Calculated properties

PBE run on GeSi2O6 [C222], -0.8% uniaxial strain along [100] finished: strain energy per atom = 0.405 meV per atom, applied uniaxial stress (σ > 0 for tension) = -0.949 GPa
LDA run on S2Sn, 2D form, strained +3% along both in-plane axes finished: strain energy per atom = 18.52 meV per atom, mean in-plane stress (σxx + σyy)/2 (negative in compression) = 2.511 N/m
PBE run on AuO2Y [No. 194], (0001) in-plane biaxial strain of +3% finished: strain energy per atom = 14.50 meV per atom, mean in-plane stress (negative in compression) = 4.600 GPa
PET-OMAD-S (machine-learned potential) run on Ni3Cu3Sn2 [Pmm2], +4.5% shear strain between [010] and [001] finished: strain energy per atom = 3.279 meV per atom, shear stress = 1.995 GPa
PET-OMAD-S (machine-learned potential) run on InAlNSb [R3m], +4.5% shear strain between [0001] and [1-100] finished: strain energy per atom = 3.343 meV per atom, shear stress = 1.079 GPa
GFN1-xTB (tight binding) run on Ga2InP3 [No. 119], uniaxial [100] strain of -3.6%, laterally clamped finished: strain energy per atom = 12.73 meV per atom, applied uniaxial stress (σ > 0 for tension) = -5.003 GPa
MACE-MPA-0 (machine-learned potential) run on beta-tin Si [No. 141], uniaxial [110] strain of +4.5%, laterally clamped finished: strain energy per atom = 14.34 meV per atom, applied uniaxial stress (σ > 0 for tension) = 6.530 GPa
PBE run on scheelite-type AgO4Tc [No. 88], +1% [001] uniaxial strain finished: strain energy per atom = 0.035 meV per atom, applied uniaxial stress (σ > 0 for tension) = 0.083 GPa